[LDA] Zn2Al3 (space group P-3m1, trigonal), (11-20) surface, 9.8 Å slab: work function = 4.37 eV
[MS-PBEl] Sc2HfZn6 (space group P6/mmm, hexagonal), (10-10) surface, 19.3 Å slab: density of states within about 0.2 eV of the Fermi level = 0.764 states/eV per atom
[HSE03] CaNiCu4 (space group P-6m2, hexagonal): density of states within about 0.4 eV of the Fermi level = 0.293 states/eV per atom, shear modulus (Hill average) = 43.09 GPa, Young's modulus (Hill average) = 111.8 GPa, elastic constant C11 = 137.6 GPa, elastic constant C12 = 62.52 GPa, elastic constant C13 = 64.60 GPa
[BLYP] Zr5NbC5 (space group C2/m, monoclinic), (1 0 0) surface, 14.7 Å slab: density of states within about 0.2 eV of the Fermi level = 0.403 states/eV per atom
[OFR2] Co2HfSi2 (space group I4/mmm, tetragonal), substitutional Al on the Si site (Al_Si), substitution level 1/10 (remark: doubtful: it includes the strain energy of another functional's geometry): substitution energy = 1.10 eV
[LDA] KPbF2Br (space group C2/c, monoclinic), rubidium incorporated on the potassium sublattice, 1 out of 6: theoretical widest gap near the Fermi level = 3.950 eV, theoretical gap between filled and empty levels = 3.950 eV
[PBEsol] Ag2TeI4 (space group I4/m, tetragonal): bulk modulus = 12 GPa
[PBEsol] Zr2Ti2CrN5 (space group I4/mmm, tetragonal) (remark: without LO-TO splitting): top optical phonon = 658 cm-1
[rMS-RPBEl] MgCd3HgTe5 (space group Cm, monoclinic), (0 1 0) surface, 6.9 Å slab (remark: doubtful: it includes the strain energy of another functional's geometry): surface energy = 0.17 J/m2
[BEEF-vdW] HT-TiPtGe, (0 0 1) surface, 15.0 Å slab (remark: doubtful: it includes the strain energy of another functional's geometry): surface energy = 1.84 J/m2
[r²SCAN+D3(BJ)] Hf5Zr2N2 (space group C2/m, monoclinic), substitutional B on the N site (B_N), substitution level 1/8: density of states within about 0.4 eV of the Fermi level = 0.824 states/eV per atom
[vdW-DF2] Ti3Ta3GeSi2 (space group P-62m, hexagonal): energy of formation = -0.35 eV/atom
[r²SCAN] Ga2AlAs2Sb (space group Pm, monoclinic), neutral Sb on the As site (Sb_As) (site 3 of 4), 24-atom simulation cell, with respect to the elemental phases: defect formation energy = 0.59 eV
[PBEsol] NiAgCu3 (space group R3m, rhombohedral), (11-20) surface, 7.8 Å slab: net moment = 0.07 μB/atom
[HSEsol] Ni5Si (space group Cmmm, orthorhombic), neutral N at an interstitial site (N_i), 36-atom supercell (remark: doubtful): net spin moment of the cell = 17.8 μB
[r²SCAN] PtB (space group P-3m1, trigonal), (11-20) surface, 4.6 Å slab: density of states within about 0.2 eV of the Fermi level = 0.283 states/eV per atom